Computed values

Calculations on Hf on Al's site next to interstitial H in α-Al2O3 [R-3c] (charge -1, spin 1/2, about C1 symmetry, nucleus: Al with 6 O at 1.83 to 2.00 Å, 2.89 Å from the atom with the most spin) with DD-PBE0 on HSE06 geometries yield a ²⁷Al nuclear quadrupole coupling constant (NQCC) of -4.79 MHz and a site spin magnetisation (Voronoi-cell integration) of 0.006 electrons.
With r2SCAN on HSE06 geometries, we obtain for Be on Al's site next to S on N's site in wurtzite AlN [P63mc] (charge +1, spin 1/2, about Cs symmetry, nucleus: Al with 4 N at 1.89 to 1.90 Å, 2.85 Å from the atom with the most spin) a ²⁷Al nuclear quadrupole coupling constant (NQCC) of 1.37 MHz and a site spin magnetisation (Voronoi-cell integration) of -0.003 electrons.